Simulation summary

Q: What does r2SCAN+rVV10 give for one CH4 molecule in non-crystalline As2Se3 (at one cell's bottleneck, centred 2.43 Å from the nearest atom of the undisturbed glass, closest contact H to Se 2.44 Å, at the transition state) (remark: a learned potential made the glass; a lower path may be missing)?
A: The harmonic wavenumber of the guest with the glass held still (highest mode) is 3150 cm-1, the harmonic wavenumber of the guest with the glass held still (2nd highest mode) is 3120 cm-1, the harmonic wavenumber of the guest with the glass held still (3rd highest mode) is 3110 cm-1, the harmonic wavenumber of the guest with the glass held still (4th highest mode) is 2990 cm-1, the harmonic wavenumber of the guest with the glass held still (5th highest mode) is 1520 cm-1 and the harmonic wavenumber of the guest with the glass held still (6th highest mode) is 1510 cm-1.

Task: estimate the r2SCAN+rVV10 result for one NH3 molecule in non-crystalline TiSi2O6 (at one cell's lowest site, centred 2.16 Å from the nearest atom of the undisturbed glass, closest contact N to Ti 2.27 Å, at rest) (remark: a learned potential made the glass; bonds of the glass change).
Answer: harmonic wavenumber of the guest with the glass held still (highest mode) 3520 cm-1, harmonic wavenumber of the guest with the glass held still (2nd highest mode) 3480 cm-1, harmonic wavenumber of the guest with the glass held still (3rd highest mode) 3400 cm-1, harmonic wavenumber of the guest with the glass held still (4th highest mode) 1640 cm-1, harmonic wavenumber of the guest with the glass held still (5th highest mode) 1620 cm-1 and harmonic wavenumber of the guest with the glass held still (6th highest mode) 1220 cm-1